rev-vdW-DF2 gives the band of the Si-O stretch of OH bonded to Si (mixed with the Si-O stretch of O bonded to Hf and Si; one mode per cell) at the reacting site before the step O-H* + (O)2HfCl2* → (O)3HfCl* + HCl (earlier: HfCl4 binds at O-H and loses Cl as HCl, then the grafted group loses Cl as HCl to another O-H) on amorphous SiO2 surface carrying 4.1 × 10¹⁴ OH/cm² (slab model with a cell area of 1.5 nm²) (remark: one small patch, and a learned potential made the glass) an average bond length for the stretching mode of 1.615 Å.